DFT results

Task: estimate the r2SCAN on r2SCAN+rVV10 geometries result for a Ru atom (bonded to 4 O) of intact adsorbed RuO4 on TiN(111), with a full layer of O in the places of the next N, and H on one O in three (coverage 1.08 per nm²) (remark: an idealized termination; partly dissociated, with a bond stretched by over 18%; a bond of the surface opens).
Answer: Ru Bader charge (ground state) 1.50 e, atoms-in-molecules (AIM) charge on Ru with the core vacancy present and its charge counted 1.14 e and adsorbate's uptake of Bader electrons in response to core ionisation (overstates the charge transfer) 1.04